{"compound": "(11-20)-oriented Li2YO6I surface", "space_group": "R-3", "system": "5.1 Å thick film", "method": "HISS", "ionization potential [eV]": 7.79}
{"compound": "(10-10)-oriented SrSn2Se3 surface", "space_group": "P-3m1", "system": "14.8 Å thick film", "method": "HSEsol", "ionization potential [eV]": 4.98}
{"compound": "(11-20)-oriented ordered InP0.75As0.25 surface", "space_group": "P3m1", "system": "4.2 Å thick film", "method": "PBEsol+D3(BJ)", "ionization potential [eV]": 5.44}
{"compound": "Ag2S3", "space_group": "Fdd2", "system": "(100) surface, 9.0 Å film", "method": "r2SCAN+D4", "ionization potential [eV]": 5.62}
{"compound": "(11-20)-oriented MgSn2As2 surface", "space_group": "R-3m", "system": "4.0 Å thick film", "method": "HSE06 hybrid DFT", "remark": "doubtful: this k-mesh is coarse for a metal", "ionization potential [eV]": 4.64}
{"compound": "(110)-oriented Ga2NP surface", "space_group": "Pmc21", "system": "6.1 Å thick film", "method": "DFT-LDA", "ionization potential [eV]": 5.76}
{"compound": "(010)-oriented Ag2Cr2SiS6 surface", "space_group": "C2/m", "system": "15.4 Å thick film", "method": "HSE06 hybrid DFT", "remark": "not the ground state", "ionization potential [eV]": 5.90}
{"compound": "(11-20)-oriented CsScS2 surface", "space_group": "P63/mmc", "system": "7.7 Å thick film", "method": "SOGGA", "ionization potential [eV]": 4.06}